Calculated properties

HSE06 on r2SCAN geometries run on amorphous mixed oxide of indium, gallium and zinc in the atomic proportions 2:1:3, Ga atom (bonded to 4 O at 1.83 to 1.88 Å), no defects, quench #3 (remark: such values missed their lab check; a learned potential made the glass) finished: ⁷¹Ga quadrupole coupling C_Q (eQV_zz/h) = 12.8 MHz
LAK on r2SCAN geometries run on a-Ga2O3, Ga atom (bonded to 4 O; 3.65 Å from the defect) at interstitial H (charge -1; as a hydroxyl; nearest metals Ga at 2.5 Å, Ga at 2.6 Å, Ga at 2.9 Å, Ga at 3.2 Å and Ga at 3.2 Å) (remark: such values missed their lab check; a learned potential made the glass; it may ionize in a larger cell; metals trap two of the electrons) finished: ⁷¹Ga quadrupole coupling C_Q (eQV_zz/h) = 18.0 MHz
LAK on r2SCAN geometries run on a-In-Ga-O (cation ratio In:Ga = 1:2), Ga atom (with a share of the trapped electrons; neighbours O at 1.87, 1.96 and 2.21 Å; nearest metal In at 2.68 Å; 1.25 Å from the defect) at an O vacancy (charge 0; the missing O was bonded to 1 In and 2 Ga; nearest metals Ga at 1.2 Å, In at 2.2 Å, Ga at 2.6 Å, Ga at 2.8 Å and Ga at 3.5 Å) (remark: such values missed their lab check; a learned potential made the glass) finished: ⁷¹Ga quadrupole coupling C_Q (eQV_zz/h) = 32.4 MHz, quadrupolar asymmetry = 0.37
r2SCAN run on amorphous Ga-Zn oxide (Ga:Zn = 2:1), Ga atom (bonded to 4 O; 3.86 Å from the defect) at interstitial H (charge -1; as a hydroxyl; nearest metals Zn at 2.3 Å, Ga at 2.4 Å, Ga at 2.5 Å, Zn at 2.6 Å and Ga at 3.3 Å) (remark: such values missed their lab check; a learned potential made the glass; it may ionize in a larger cell; metals trap two of the electrons) finished: ⁷¹Ga quadrupole coupling C_Q (eQV_zz/h) = 26.9 MHz, quadrupolar asymmetry = 0.38
LAK on r2SCAN geometries run on a-In-Ga-O (cation ratio In:Ga = 1:5), Ga atom (bonded to 6 O; 3.62 Å from the defect) at an O vacancy (charge +2; the missing O was bonded to 3 Ga; nearest metals Ga at 1.9 Å, Ga at 1.9 Å, Ga at 2.0 Å, Ga at 3.5 Å and Ga at 3.6 Å) (remark: such values missed their lab check; a learned potential made the glass) finished: ⁷¹Ga quadrupole coupling C_Q (eQV_zz/h) = -21.4 MHz
HSE06 on r2SCAN geometries run on a-Ga-Zn-O (cation ratio Ga:Zn = 5:1), Ga atom (bonded to 4 O; 3.53 Å from the defect) at interstitial H (charge +1; as a hydroxyl; nearest metals Ga at 2.5 Å, Ga at 2.6 Å, Ga at 3.1 Å, Ga at 3.4 Å and Ga at 3.5 Å) (remark: such values missed their lab check; a learned potential made the glass) finished: ⁷¹Ga quadrupole coupling C_Q (eQV_zz/h) = -17.9 MHz
r2SCAN run on a-Ga-Zn-O (cation ratio Ga:Zn = 1:1), Ga atom (bonded to 4 O at 1.81 to 1.88 Å) (the higher in coupling of 2 such), no defects, quench #7 (remark: such values missed their lab check; a learned potential made the glass) finished: ⁷¹Ga quadrupole coupling C_Q (eQV_zz/h) = 16.5 MHz, quadrupolar asymmetry = 0.31
HSE06 on r2SCAN geometries run on amorphous mixed oxide of indium, gallium and zinc in the atomic proportions 3:2:1, Ga atom (bonded to 4 O; to 5 O without the defect; 2.06 Å from the defect) at an O vacancy (charge +2; the missing O was bonded to 2 In and 1 Ga; nearest metals Ga at 2.1 Å, In at 2.4 Å, In at 2.4 Å, In at 3.5 Å and Ga at 3.7 Å) (remark: such values missed their lab check; a learned potential made the glass) finished: ⁷¹Ga quadrupole coupling C_Q (eQV_zz/h) = 18.8 MHz
HSE06 on r2SCAN geometries run on amorphous mixed oxide of indium, gallium and zinc in the atomic proportions 1:2:1, Ga atom (bonded to 4 O; 3.93 Å from the defect) at an O vacancy with one H 3.3 Å away (charge -1; as H on metal; the missing O was bonded to 2 Ga and 1 Zn; the metals nearest to the vacant site are In at 1.5 Å, Ga at 1.8 Å, Zn at 2.1 Å, In at 3.2 Å and Ga at 3.3 Å) (remark: such values missed their lab check; a learned potential made the glass; metals trap two of the electrons, and in HSE06 such forms are almost never as stable as charge +1; the sign means little, as η is near 1) finished: ⁷¹Ga quadrupole coupling C_Q (eQV_zz/h) = -12.2 MHz
LAK on r2SCAN geometries run on amorphous mixed oxide of indium, gallium and zinc in the atomic proportions 1:3:2, Ga atom (bonded to 4 O; 3.33 Å from the defect) at interstitial H (charge +1; as a hydroxyl; nearest metals Ga at 2.5 Å, Ga at 2.5 Å, Ga at 3.3 Å, Zn at 3.4 Å and Ga at 3.5 Å) (remark: such values missed their lab check; a learned potential made the glass) finished: ⁷¹Ga quadrupole coupling C_Q (eQV_zz/h) = 20.7 MHz
r2SCAN run on amorphous In-Ga-Zn oxide (In:Ga:Zn = 1:3:6), Ga atom (bonded to 4 O; 3.57 Å from the defect) at an O vacancy holding one H (charge +1; as H on metal; the missing O was bonded to 1 Ga and 3 Zn; nearest metals Zn at 1.8 Å, Zn at 1.8 Å, Zn at 2.7 Å, Zn at 2.9 Å and Ga at 2.9 Å) (remark: such values missed their lab check; a learned potential made the glass; includes a lasting rearrangement of the glass; the sign means little, as η is near 1) finished: ⁷¹Ga quadrupole coupling C_Q (eQV_zz/h) = 20.2 MHz, quadrupolar asymmetry = 0.95
HSE06 on r2SCAN geometries run on a-In-Ga-O (cation ratio In:Ga = 2:1), Ga atom (bonded to 5 O at 1.84 to 2.03 Å), no defects, quench #3 (remark: such values missed their lab check; a learned potential made the glass) finished: ⁷¹Ga quadrupole coupling C_Q (eQV_zz/h) = -17.1 MHz
LAK on r2SCAN geometries run on amorphous mixed oxide of indium, gallium and zinc in the atomic proportions 1:4:1, Ga atom (with a share of the trapped electrons; neighbours O at 1.91, 1.93 and 1.94 Å; nearest metal Ga at 2.52 Å; 1.52 Å from the defect) at an O vacancy (charge 0; the missing O was bonded to 2 Ga and 1 Zn; nearest metals Ga at 1.5 Å, Ga at 1.6 Å, Zn at 2.7 Å, Ga at 3.0 Å and Ga at 3.5 Å) (remark: such values missed their lab check; a learned potential made the glass) finished: ⁷¹Ga quadrupole coupling C_Q (eQV_zz/h) = 36.0 MHz, quadrupolar asymmetry = 0.34
HSE06 on r2SCAN geometries run on a-In-Ga-O (cation ratio In:Ga = 1:1), Ga atom (bonded to 4 O at 1.77 to 1.88 Å), no defects, quench #8 (remark: such values missed their lab check; a learned potential made the glass; the sign means little, as η is near 1) finished: ⁷¹Ga quadrupole coupling C_Q (eQV_zz/h) = 18.1 MHz
HSE06 on r2SCAN geometries run on amorphous mixed oxide of indium, gallium and zinc in the atomic proportions 2:3:1, Ga atom (bonded to 4 O; 2.68 Å from the defect) at an O vacancy holding one H (charge +1; as H on metal; the missing O was bonded to 3 In and 1 Ga; nearest metals In at 2.3 Å, In at 2.4 Å, Ga at 2.4 Å, In at 2.5 Å and Ga at 2.8 Å) (remark: such values missed their lab check; a learned potential made the glass) finished: ⁷¹Ga quadrupole coupling C_Q (eQV_zz/h) = -17.5 MHz
r2SCAN run on amorphous InGaZnO4 of low density (5.53 g/cm³), Ga atom (bonded to 4 O; 3.35 Å from the defect) at two interstitial H from a split H2 (charge 0; as one H on metal and a hydroxyl; the metals nearest to either H are Zn at 1.6 Å, Ga at 2.4 Å, Zn at 2.5 Å, Ga at 2.6 Å and Zn at 2.7 Å) (remark: such values missed their lab check; a learned potential made the glass) finished: ⁷¹Ga quadrupole coupling C_Q (eQV_zz/h) = -19.2 MHz, quadrupolar asymmetry = 0.09
LAK on r2SCAN geometries run on amorphous mixed oxide of indium, gallium and zinc in the atomic proportions 5:1:6, Ga atom (bonded to 4 O; 3.82 Å from the defect) at interstitial H (charge -1; as H on metal; nearest metals Zn at 1.6 Å, Zn at 1.9 Å, In at 2.0 Å, Zn at 2.2 Å and In at 3.4 Å) (remark: such values missed their lab check; a learned potential made the glass; usually not the lowest form at this charge) finished: ⁷¹Ga quadrupole coupling C_Q (eQV_zz/h) = -6.4 MHz